tetragonal HgSnBi [No. 107], on the lattice of InSnBi by DFT (PBEsol) → calculated E_gap 0.00 eV
tetragonal InPt5Pd2 [No. 139] by HSE06 hybrid DFT → mean density of states in a window of roughly ±0.2 eV centred on E_F 0.693 states/eV per atom
LaCoIn5 [P4/mmm], +2.25% shear strain between [100] and [001] by TM → calculated E_gap 0.00 eV
orthorhombic Mn5Pd [No. 38], on the lattice of Mn5Co by DFT (PBEsol) → mean density of states in a window of roughly ±0.2 eV centred on E_F 1.131 states/eV per atom
tetragonal ZnRhSi2 [No. 129] by r2SCAN meta-GGA → cell parameter a 3.560 Å, unit cell dimension c 9.162 Å, mass per unit volume 6.420 g/cm³, mean NN distance 2.445 Å
n-butane (C4H10), at 1 GPa by vdW-DF-cx → calculated direct band gap 7.430 eV
trigonal Nb3TeI7 [No. 156], +1.6% uniaxial strain along [11-20] by HSE06+D3(BJ) → calculated direct band gap 1.191 eV
Cr3Si-type triniobium aluminide, -1.5% uniaxial strain along [001], other dimensions held by PET-MAD-S 1.6 (machine-learned potential) → energy relative to the unstrained structure 2.449 meV/atom, uniaxial stress (+ tensile, − compressive) -3.039 GPa
monoclinic Ca4MgCdP2As2 [No. 8], -0.5% biaxial strain in the (001) plane by HSE06 hybrid DFT → atomic volume 24.6 A^3/atom
orthorhombic HMnOCl [No. 36] by PBEsol+DMFT → largest persistent d-electron local moment in the paramagnet 4.873 Bohr magnetons, largest unscreened (instantaneous) d-shell local moment 4.885 Bohr magnetons
tetragonal SrCuIn3 [No. 107] by SevenNet-0 (machine-learned potential) → elastic stiffness constant C44 9.59 GPa, ν_H 0.386, polycrystalline longitudinal sound velocity 2.904 km s⁻¹, S-wave velocity of the polycrystalline material 1.253 km s⁻¹, Debye characteristic temperature from elastic data 142.9 K
CsFeSb [P4/nmm] by DFT-LDA → net spin moment 0.00 Bohr magnetons per atom
wolframite-type gallium orthotantalate [No. 13], +2% biaxial strain in the (010) plane, other dimensions held by PET-OMAD-S (machine-learned potential) → energy relative to the unstrained structure 12.19 meV/atom, direction-averaged in-plane stress σ_ip (positive for tension) 8.814 GPa
monoclinic C10H4Br2N4S4 [No. 14], at 3 GPa by rVV10 (remark: without LO-TO splitting) → ω_max(Γ) 3184 cm-1
rhombohedral Zn7S3Te4 [No. 160] by DFT (PBEsol) → E_form -0.51 eV/atom
orthorhombic WMoIr2Ru4 [No. 38] by optB88-vdW → mean density of states in a window of roughly ±0.2 eV centred on E_F 0.671 states/eV per atom
tetragonal Mo2Al3 [No. 139], -2.4% biaxial strain in the (001) plane by HSE06 hybrid DFT → atomic volume 14.8 A^3/atom
rhombohedral Cd2Hg2SSe3 [No. 160] by Stillinger-Weber (force field) (remark: without LO-TO splitting) → ω_max(Γ) 358 cm-1
trigonal PtSn4S10 [No. 164] by rev-vdW-DF2 → E_form -0.50 eV/atom
tetragonal TaCo2Al5 [No. 139] by BLYP → mean density of states in a window of roughly ±0.2 eV centred on E_F 0.199 states/eV per atom
Cs2FeF6 [P-3m1], spins alternating (10-11) planes by HSE12s → calculated E_gap 2.12 eV
tetragonal Ba5SrLa2Cd8 [No. 139] by DFT (PBEsol) (remark: without LO-TO splitting) → ω_max(Γ) 110 cm-1
SrRu2Ga5 [Immm] by r2SCAN meta-GGA → atomic volume 18.6 A^3/atom
IrPTe [Pmn21] by DFT (PBEsol) → calculated direct band gap 1.135 eV
RuO4 [C2/c], +1.5% uniaxial strain along [100] by MACE-MPA-0+D3(BJ) (machine-learned potential) → atomic volume 15.6 A^3/atom
monoclinic YScN2 [No. 5], -1% biaxial strain in the (010) plane by r2SCAN meta-GGA → cell parameter a 5.721 Å, lattice parameter b 10.05 Å, unit cell dimension c 5.717 Å, mass per unit volume 5.209 g/cm³, mean NN distance 2.286 Å, shortest Y nearest-neighbour distance 2.333 Å
rhombohedral CdZn3S2Te2 [No. 160] by SevenNet-0 (machine-learned potential) → B_0 45 GPa
trigonal CaCu2Se2 [No. 164] by PBEsol+D3(BJ) → calculated direct band gap 0.831 eV
tetragonal NpRh2Ge2 [No. 139] by BEEF-vdW (remark: doubtful: the cells may be in different spin or electronic states, so their differences needn't come from the stated change) → net spin moment 0.88 Bohr magnetons per atom
orthorhombic Ag2BiAsSe4 [No. 74] by r2SCAN meta-GGA → cell parameter a 7.973 Å, lattice parameter b 8.181 Å, unit cell dimension c 11.40 Å, mass per unit volume 7.287 g/cm³, mean NN distance 2.816 Å
hexagonal scandium monoselenide [No. 194], on the lattice of ScTe by DFT (PBEsol) (remark: doubtful) → average v_F 2.537 10⁵ m/s
monoclinic C2H6Zn [No. 14] by DFT-LDA → calculated E_gap 4.44 eV